{"compound": "Pb2Lu2O5", "space_group": "P4/mmm, tetragonal", "method": "PBEsol", "conduction-band effective mass [mₑ]": 0.23}
{"compound": "GeF4 (germanium tetrafluoride)", "space_group": "I-43m, cubic", "system": "at 1 gigapascals", "method": "HSE06+D3", "remark": "doubtful: two programs disagree under rev-vdW-DF2", "length of lattice vector a [angstrom]": 5.310, "mean nearest-neighbour distance [angstrom]": 1.689, "min. Ge–1NN distance [angstrom]": 1.689, "largest Ge–ligand distance in the first coordination shell [angstrom]": 1.689, "volumetric strain [%]": -8.817, "observed": "GeF4 (cubic, I-43m) at ambient pressure: a = 5.485 Å (213 K)"}
{"compound": "CaTiSeO6", "space_group": "P-31c, trigonal", "method": "SevenNet-0 (machine-learned potential)", "isotropic shear modulus μ (Hill approximation) [GPa]": 45.53, "VRH Young's modulus [GPa]": 118.5, "highest Γ-point phonon frequency of the simulation cell [cm-1]": 712.3, "total-energy difference E − E(ordered P312) [meV/atom]": -0.155, "ν (Hill average)": 0.302, "aggregate compressional wave velocity V_P [km s⁻¹]": 6.399}
{"compound": "SiSTe", "space_group": "P2/m, monoclinic", "method": "r2SCAN", "remark": "doubtful: it includes the strain energy of another functional's geometry", "E_form [eV/atom]": -0.2}
{"compound": "PtCu3Al4", "space_group": "Im-3m, cubic", "method": "HISS", "DOS within ~0.2 eV of E_F [states/eV per atom]": 0.157}
{"compound": "Mn2STe", "space_group": "I-42d", "method": "PBEsol", "remark": "not the ground state", "bulk modulus B [GPa]": 32}
{"compound": "La2HfN2S2", "space_group": "I4/mmm, tetragonal", "method": "r2SCAN", "remark": "doubtful: it includes the strain energy of another functional's geometry", "E_form [eV/atom]": -2.2}
{"compound": "C2GeSi", "space_group": "R3m", "system": "-2% biaxial strain in the (0001) plane", "method": "rev-vdW-DF2", "mean atomic volume [Å³ per atom]": 12}
{"compound": "Ir7Sn", "space_group": "Fm-3m, cubic", "method": "GFN1-xTB (tight binding)", "isotropic shear modulus μ (Hill approximation) [GPa]": 131.1, "VRH Young's modulus [GPa]": 329.9, "single-crystal elastic constant C11 [GPa]": 368.4, "single-crystal elastic constant C12 [GPa]": 157.2, "single-crystal elastic constant C44 [GPa]": 151.5, "ν (Hill average)": 0.258}
{"compound": "CuAl3In2Se8", "space_group": "P-4, tetragonal", "method": "HSE06", "E_form [eV/atom]": -0.8}
{"compound": "HfMnPtRh", "space_group": "F-43m", "method": "PBEsol", "mean atomic volume [Å³ per atom]": 16}
{"compound": "WAu3", "space_group": "Pmmn, orthorhombic", "method": "LAK", "computed bandgap energy [eV]": 0.0}